{"compound": "C18 Fe12 Y11(011)", "space_group": "Pmm2, no. 25", "method": "DFT (r2SCAN)", "specific surface energy [J m-2]": 1.59}
{"compound": "Co2NiPt", "space_group": "Cmcm", "system": "(010) surface", "method": "DFT (r2SCAN)", "specific surface energy [J m-2]": 2.11}
{"compound": "As1 Sb1 Te3(01-18)", "space_group": "R3m, no. 160", "method": "r²SCAN+rVV10", "specific surface energy [J m-2]": 0.32}
{"compound": "TiGeO4", "space_group": "I-4", "system": "(112) surface", "method": "DFT (r2SCAN)", "remark": "perhaps lowered by a distortion", "specific surface energy [J m-2]": 0.93}
{"compound": "B1 Co5 Ge2(001)", "space_group": "I4/mcm, no. 140", "method": "DFT (r2SCAN)", "specific surface energy [J m-2]": 1.57}
{"compound": "B2 Mo1 O6(20-1)", "space_group": "C2, no. 5", "method": "DFT (r2SCAN)", "specific surface energy [J m-2]": 0.43}
{"compound": "Au1 Ga1(100)", "space_group": "Pnma, no. 62", "method": "r²SCAN+rVV10", "specific surface energy [J m-2]": 1.18}
{"compound": "PdGa2Te4", "space_group": "I4/m", "system": "(112) surface", "method": "DFT (r2SCAN)", "specific surface energy [J m-2]": 0.40}
{"compound": "As3 La4(110)", "space_group": "I-43d, no. 220", "method": "r²SCAN+rVV10", "specific surface energy [J m-2]": 1.13}
{"compound": "Ge1 Hg1 Rb2(311)", "space_group": "Cmcm, no. 63", "method": "DFT (r2SCAN)", "remark": "perhaps lowered by a distortion", "specific surface energy [J m-2]": 0.35}
{"compound": "Cs1 Rh1 Te2(10-13)", "space_group": "P63/mmc, no. 194", "method": "r²SCAN+rVV10", "remark": "may be polar", "specific surface energy [J m-2]": 0.51}
{"compound": "Sn1 Sr2(100)", "space_group": "Pnma, no. 62", "method": "r²SCAN+rVV10", "specific surface energy [J m-2]": 0.67}
{"compound": "N4 O1 Sr3(110)", "space_group": "I4/mmm, no. 139", "method": "r²SCAN+rVV10", "specific surface energy [J m-2]": 0.60}
{"compound": "Os1 Ta3 W1(110)", "space_group": "I4mm, no. 107", "method": "DFT (r2SCAN)", "specific surface energy [J m-2]": 3.03}
{"compound": "Ag1 Au2 Pd2(311)", "space_group": "Cmmm, no. 65", "method": "DFT (r2SCAN)", "specific surface energy [J m-2]": 1.29}
{"compound": "Pd2 Po1 Rb4 S1 Se2(201)", "space_group": "Pmma, no. 51", "method": "r²SCAN+rVV10", "specific surface energy [J m-2]": 0.35}
{"compound": "Bi3 Fe2 Ga1 O9(11-1)", "space_group": "Cc, no. 9", "method": "r²SCAN+U", "specific surface energy [J m-2]": 0.73}
{"compound": "Cs1 Ga1 Te2(100)", "space_group": "C2/c, no. 15", "method": "r²SCAN+rVV10", "specific surface energy [J m-2]": 0.26}
{"compound": "Nb1 Zn2(11-21)", "space_group": "P63/mmc, no. 194", "method": "DFT (r2SCAN)", "specific surface energy [J m-2]": 2.16}
{"compound": "ThCr2Si2-type BaPd2As2", "space_group": "I4/mmm", "system": "(105) surface", "method": "DFT (r2SCAN)", "specific surface energy [J m-2]": 0.62}
{"compound": "O6 P4 Se1(10-4)", "space_group": "P21/c, no. 14", "method": "r²SCAN+rVV10", "specific surface energy [J m-2]": 0.15}
{"compound": "In1 S4 Sc2(20-1)", "space_group": "C2/m, no. 12", "method": "DFT (r2SCAN)", "remark": "may be polar", "specific surface energy [J m-2]": 0.44}
{"compound": "Al3 La3 Li1 Se12 Te2 Y3(02-21)", "space_group": "P3, no. 143", "method": "r²SCAN+rVV10", "specific surface energy [J m-2]": 0.65}
{"compound": "H1 Mg1 Pt1(211)", "space_group": "P4/mmm, no. 123", "method": "DFT (r2SCAN)", "specific surface energy [J m-2]": 1.05}
{"compound": "B4 La1 W1(010)", "space_group": "Pbam, no. 55", "method": "DFT-PBEsol", "specific surface energy [J m-2]": 2.26}
{"compound": "ZnBeTe2", "space_group": "Pna21", "system": "(010) surface", "method": "DFT (r2SCAN)", "specific surface energy [J m-2]": 0.32}
{"compound": "Ca3 Si1 Ta2(001)", "space_group": "P4/nmm, no. 129", "method": "DFT (r2SCAN)", "specific surface energy [J m-2]": 0.54}
{"compound": "Rh1 Sn1(20-21)", "space_group": "P-62m, no. 189", "method": "DFT (r2SCAN)", "specific surface energy [J m-2]": 1.39}
{"compound": "Au1 Ge1 Te3 Tl1(211)", "space_group": "I422, no. 97", "method": "DFT (r2SCAN)", "specific surface energy [J m-2]": 0.22}
{"compound": "HgZn2Be7Te10", "space_group": "P-4m2", "system": "(201) surface", "method": "r²SCAN+rVV10", "remark": "may be polar", "specific surface energy [J m-2]": 0.53}
{"compound": "SrRhSi3", "space_group": "I4mm", "system": "(103) surface", "method": "DFT (r2SCAN)", "specific surface energy [J m-2]": 1.14}
{"compound": "omeiite (OsAs2)", "system": "(010) surface plane", "method": "DFT (r2SCAN)", "specific surface energy [J m-2]": 1.64}